Simulation summary

1. Ra2SrOsO6 [I4/m, tetragonal]: r²SCAN mean Bader charge (Ra) 1.63 e, mean Bader charge (Sr) 1.57 e, mean Bader charge (Os) 2.56 e, mean Bader charge (O) -1.23 e
2. Zn2(OH)3Cl [Pnma]: r2SCAN shifted to the HSE06 gap refractive index at 589 nm (along a) 1.73, refractive index at 589 nm (along b) 1.72, refractive index at 589 nm (along c) 1.72